Computed values

Task: estimate the r2SCAN+D4 result for Ag2InGaSe2Te2 in C2.
Answer: computed lowest direct bandgap 0.660 eV

Q: What does r²SCAN give for In₄ZnP₄S(112̄0) surface in R3m (8.2 Å film)?
A: The computed lowest direct bandgap is 1.617 eV.

Task: estimate the LAK result for a nanosheet of SnLa₂I₂ in P3̄m1 (3 layers).
Answer: computed lowest direct bandgap 0.536 eV

Q: What does HSE06+D3 give for In2Te3 in C2/m?
A: The computed lowest direct bandgap is 1.495 eV.
As measured, In2Te3 (F-43m) has a smallest direct gap of 1.14 eV (298 K).

Task: estimate the HISS result for TlYSSe(112̄0) surface in P6₃mc (10.1 Å film).
Answer: computed lowest direct bandgap 2.736 eV

Q: What does r²SCAN give for AlIn₂NP₂(010) surface in Imm2 (9.8 Å film)?
A: The computed lowest direct bandgap is 0.372 eV.

Q: What does GGA-PBEsol give for ZnCd₄Se₅(112̄0) surface in R3m (4.2 Å film)?
A: The computed lowest direct bandgap is 1.966 eV.

Task: estimate the optB86b-vdW result for TlNa₂As(010) surface in P2₁/m (11.3 Å film).
Answer: computed lowest direct bandgap 0.792 eV

Task: estimate the DFT-LDA result for the (110) surface of CdZnTe2 in Pmc21 (7.7 Å film).
Answer: computed lowest direct bandgap 1.505 eV

Task: estimate the r2SCAN+D3(BJ) result for a nanosheet of Ga₂MgTe₄ in R3̄m (1 layer).
Answer: computed lowest direct bandgap 0.542 eV

Q: What does HSE06+D3(BJ) give for a nanosheet of Ti₂TeSe₆ in C2/m (2 layers)?
A: The computed lowest direct bandgap is 0.695 eV.

Q: What does HSE give for Zn₂Hg₃Te₅ in C2?
A: The computed lowest direct bandgap is 0.719 eV and the hole eff. mass (directional harmonic avg.) is 0.129 m_e.

Task: estimate the HSE result for AlGa₃N₂P₂(112̄0) surface in R3m (5.3 Å film).
Answer: computed lowest direct bandgap 1.663 eV

Q: What does r²SCAN give for GaAuAg₂F₆ in C2/m?
A: The computed lowest direct bandgap is 1.726 eV.

Task: estimate the r²SCAN result for Sn₂Pb₅S₇(001) surface in P1̄ (9.2 Å film).
Answer: computed lowest direct bandgap 0.919 eV

Task: estimate the HSE result for OsCsNO₃(010) surface in Pnma (7.3 Å film).
Answer: computed lowest direct bandgap 4.601 eV

Task: estimate the HISS+SOC result for a nanosheet of PbIn₂F₄ in I4/mmm (2 layers).
Answer: computed lowest direct bandgap 2.539 eV

Q: What does r²SCAN give for Zn₂CdMg₂Se₅(100) surface in Imm2 (8.2 Å film)?
A: The computed lowest direct bandgap is 2.613 eV.

Q: What does HSE give for Tl₅LaTe₄ in C2/m?
A: The computed lowest direct bandgap is 1.722 eV.

Q: What does HSE give for AlGa₂In₂N₅ in C2?
A: The computed lowest direct bandgap is 2.158 eV.

Q: What does HISS give for SnAlO₃ in P3̄1m?
A: The computed lowest direct bandgap is 4.275 eV and the hole eff. mass (directional harmonic avg.) is 0.530 m_e.

Q: What does HISS give for ZrCu₂S₃(110) surface in C2/m (10.9 Å film)?
A: The computed lowest direct bandgap is 2.112 eV.

Task: estimate the HSE result for the (010) surface of Sn3Ge2Si in Cm (6.4 Å film, hydrogen-capped).
Answer: computed lowest direct bandgap 2.184 eV

Task: estimate the HSEsol result for In₅PAs₃Sb(010) surface in Imm2 (8.7 Å film).
Answer: computed lowest direct bandgap 1.210 eV